Within PBEsol, B19 VPt in Pmma is found to have a formation energy of -0.58 eV per atom. Within r2SCAN, tin lead sulfide (SnPb3S8) in P422, No. 89 is found to have a formation energy of -0.37 eV per atom. Within revTPSS, Al2InNAs2 in Cm, No. 8 (remark: doubtful: it includes the strain energy of another functional's geometry) is found to have a formation energy of -0.37 eV per atom. Within HSE06, manganese germanide (Mn3Ge) in Fm-3m, No. 225 is found to have a formation energy of 0.17 eV per atom. ScHBrI in R3m, No. 160 was studied in r2SCAN+D3(BJ), where its formation energy equals -1.49 eV per atom. Cd2CaGeSi in I4mm, No. 107 was studied in HSE06 (remark: doubtful: it includes the strain energy of another functional's geometry), where its formation energy equals -0.19 eV per atom. Within PBEsol, KVBr5Cl in Imm2 is found to have a formation energy of -1.10 eV per atom. Within PET-OMat-S (machine-learned potential), intermetallic MoTi in Pm-3m, No. 221 is found to have a formation energy of -0.03 eV per atom. ruthenium boride (Ru2B) in Pnnm, No. 58 was studied in PBEsol, where its formation energy equals 0.01 eV per atom. CoAl5 in Pmmm was studied in HSE06, where its formation energy equals -0.03 eV per atom. Within SevenNet-0 (machine-learned potential), TaNbMo2 in C2/m is found to have a formation energy of -0.18 eV per atom. intermetallic Pd2PtIn3 in P-3m1, No. 164 was studied in LDA, where its formation energy equals -0.50 eV per atom. intermetallic Au2CuSn in Pm, No. 6 was studied in HSE06 (remark: doubtful: it includes the strain energy of another functional's geometry), where its formation energy equals 0.02 eV per atom. CuAl2-type diiron boride was studied in MACE-MPA-0 (machine-learned potential), where its formation energy equals -0.30 eV per atom. In experiments on it, the formation enthalpy is -71 kJ/mol. indium gallium bismuth sulfide (InGaBi2S2) in Cm, No. 8 was studied in r2SCAN+D4 (remark: doubtful: it includes the strain energy of another functional's geometry), where its formation energy equals -0.45 eV per atom. Ti3N4 (titanium(IV) nitride) in Pnma, No. 62 was studied in PET-OMat-S (machine-learned potential), where its formation energy equals -1.39 eV per atom. Within PBEsol, intermetallic WTi5 in R32, No. 155 is found to have a formation energy of 0.08 eV per atom. Within MACE-MPA-0 (machine-learned potential), intermetallic Hf2Au3 in P4/nmm, No. 129 is found to have a formation energy of -0.54 eV per atom. molybdenum tungsten nitride (MoW2N3) in Cm, No. 8 was studied in r2SCAN+D3(BJ), where its formation energy equals -0.31 eV per atom. Within PBEsol, Sr4Au4InAg3 in P1 is found to have a formation energy of -0.53 eV per atom. Within r2SCAN+D4, ordered Al2Se1.5S1.5 in Cm, No. 8 (remark: doubtful: it includes the strain energy of another functional's geometry) is found to have a formation energy of -1.12 eV per atom. titanium platinum silicide (TiPt6Si4) in P-6m2, No. 187 was studied in mBEEF, where its formation energy equals -0.75 eV per atom. VP (vanadium phosphide) in P-6m2, No. 187 was studied in OFR2 (remark: doubtful: it includes the strain energy of another functional's geometry), where its formation energy equals -0.83 eV per atom. Experimentally, VP (P63/mmc) has a formation enthalpy of -255.2 kJ/mol (298 K, relative to red phosphorus). Hg5Cd3S6Se2 in P3m1, No. 156 was studied in SG4, where its formation energy equals -0.29 eV per atom. intermetallic HfFeCoGa in F-43m, No. 216 was studied in r2SCAN, where its formation energy equals -0.27 eV per atom. Within HSE06, CaCuGa6 in P4/mmm (remark: doubtful: it includes the strain energy of another functional's geometry) is found to have a formation energy of -0.28 eV per atom. Pb4SSe2Te in R3m, No. 160 was studied in PET-MAD-S 1.6 (machine-learned potential), where its formation energy equals -0.64 eV per atom. intermetallic Mg2HfZrRh4 in P4/mmm, No. 123 was studied in PET-MAD-S 1.6 (machine-learned potential), where its formation energy equals -0.88 eV per atom. Within TPSS, Al4In2P3Sb3 in P3m1, No. 156 (remark: doubtful: it includes the strain energy of another functional's geometry) is found to have a formation energy of -0.23 eV per atom. Within LDA, mercury tin sulfide (HgSnS2) in P4/mmm, No. 123 (remark: doubtful: it includes the strain energy of another functional's geometry) is found to have a formation energy of -0.33 eV per atom. Within r2SCAN, SrH4O2Cl2 in C2/m, No. 12 is found to have a formation energy of -1.63 eV per atom. In the lab, SrH4O2Cl2 (C2/c) shows a formation enthalpy of -1438 kJ/mol (298 K). SnPbSTe in C2/m, No. 12 was studied in r2SCAN, where its formation energy equals -0.44 eV per atom.